DFT results

AgSe4 [P21/c] | r2SCAN+rVV10 | unscreened Drude plasma energy: 2.82 eV | smallest eigenvalue of the unscreened plasma frequency tensor: 1.84 eV | energy of the lowest-lying plasmon: 3.45 eV | transparency window width above the plasmon energy: 0.00 eV | plasmonic figure of merit −ε′/ε″ at 633 nm: 0.24 | solar absorptance α$_s$ (opaque): 47 %
orthorhombic La$_2$Ag$_3$Zn$_2$ [Cmcm] | r²SCAN | unscreened Drude plasma energy: 3.00 eV | smallest eigenvalue of the unscreened plasma frequency tensor: 2.37 eV | energy of the lowest-lying plasmon: 11.05 eV | plasmonic figure of merit −ε′/ε″ at 633 nm: 0.55 | solar absorptance α$_s$ (opaque): 33 % | T$_{vis}$ of a 10 nm film: 32 %